DFT results

Within PBEsol, Sc₂CdO₄ in Fd3̄m is found to have a volume of 13 Å³ per atom.

AlGa₄Ba₄Si₃ in I4̄2m was studied in MS0, where its density of states within about 0.4 eV of the Fermi level equals 0.398 states/eV per atom.

ScYCa₄S₆ in C2/m was studied in r2SCAN+SOC, where its density of states within about 0.4 eV of the Fermi level equals 0.336 states/eV per atom.

Li₂Sr₂SSeF₂ in P4mm was studied in PBEsol, where its shear modulus (Hill average) equals 32.53 GPa, its Young's modulus (Hill average) equals 80.67 GPa, its elastic constant C11 equals 110.5 GPa, its elastic constant C12 equals 18.71 GPa and its elastic constant C13 equals 34.30 GPa.

Within r2SCAN, AgCu₃Rh in Cm is found to have a volume of 13 Å³ per atom.

Within rVV10, Sn₆SSeTe₄ in P3m1 (remark: doubtful: the cell is unstable against strain in DFT) is found to have an elastic constant C11 of 70.56 GPa, an elastic constant C12 of 22.83 GPa, an elastic constant C13 of 23.55 GPa, an elastic constant C33 of 37.10 GPa and an elastic constant C44 of -98.13 GPa.

Zr₂Si₂TeSe in P4mm was studied in mBEEF (remark: doubtful: it relaxed to a cell whose proportions differ from the given one's by over 8%), where its formation energy equals -1.0 eV per atom.

Within HSE06, In₃Rh₄Pd₂Gd₃ in Imm2 (remark: doubtful: the cell and its end members may not have kept one structure) is found to have an energy of mixing from GdPd2In and GdRh2In in the Fm-3m structure of 38.93 meV/atom.

Within HSE06, AlTlPAs in P4̄m2 is found to have a volume of 25 Å³ per atom.

SnSi5 in Cmc21 was studied in r2SCAN, where its longitudinal speed of sound in a polycrystal equals 6.611 km/s, its transverse speed of sound in a polycrystal equals 3.835 km/s and its elastic Debye temperature equals 441.0 K.

Within PBEsol+SOC, PtAg3 in Pm-3m is found to have a formation energy of 0.0 eV per atom.

Within PBEsol, CrV₅ in Cmmm (remark: doubtful: it relaxed to a cell whose proportions differ from the given one's by over 8%) is found to have a volume of 13 Å³ per atom.